HSE06 hybrid DFT gives CsRbLu2O4 (Pnma) a theoretical band gap of 4.62 eV.
r2SCAN meta-GGA gives CeCuNTe (P4/nmm) a theoretical band gap of 0.27 eV.
r²SCAN+rVV10 predicts that Lu2HfH2O4 (P4_2/nmc) has a theoretical band gap of 2.97 eV.
DD-r²SCANH with spin-orbit coupling gives LiMgAs (F-43m) a theoretical band gap of 2.29 eV.
HSE06 hybrid DFT predicts that Ca3SbBO3 (P6_3/mmc) has a theoretical band gap of 2.89 eV.
HSE06 hybrid DFT gives NaSb (P212121) a theoretical band gap of 0.83 eV. In experiments on NaSb (monoclinic, P21/c), the band gap is 0.8 eV (approximate).
HSE06 hybrid DFT predicts that HfNF (P4/nmm) has a theoretical band gap of 3.00 eV.
GGA-PBEsol gives Ti5VGa2 (Fmmm) a theoretical band gap of 0.00 eV.
r2SCAN meta-GGA predicts that LiCu3ZrS4 (P-43m) has a theoretical band gap of 2.21 eV.
an optimally tuned hybrid predicts that Ca3Sc2Si3O12 (Ia-3d) has a theoretical band gap of 7.49 eV.
r²SCANh gives K3Nb3O6(BO3)2 (P31m) a theoretical band gap of 3.82 eV.
GGA-PBE predicts that As (P6/mmm) has a theoretical band gap of 0.00 eV. As measured, As (grey amorphous) has a band gap of 1.2 eV (300 K).